First-principles data

compound & symmetry & system & theory & avg. NN distance r$_{NN}$ [Å] & minimum first-shell distance around B [Å] & maximum distance from B to its first-shell neighbors [Å] \\
\hline
AlB3N4 & Cm & +1.6% uniaxial strain along [100], other dimensions held & r2SCAN+rVV10 & 1.513 & 1.466 & 1.475 \\